{"compound": "ScGaN2", "space_group": "R-3m, No. 166", "system": "-0.75% uniaxial strain along [0001]", "method": "MACE-MPA-0 (machine-learned potential)", "V/N [Å³/atom]": 10.5}
{"compound": "Ga2AlN3", "space_group": "Cmc21, No. 36", "system": "-0.8% biaxial strain in the (001) plane", "method": "GGA-PBEsol", "V/N [Å³/atom]": 10.9}
{"compound": "Hf2TaNbN4", "space_group": "P-6m2, No. 187", "method": "GGA-PBEsol", "V/N [Å³/atom]": 10.9}
{"compound": "VWN2", "space_group": "Amm2, No. 38", "system": "+3% uniaxial strain along [001]", "method": "GGA-PBEsol", "V/N [Å³/atom]": 9.5}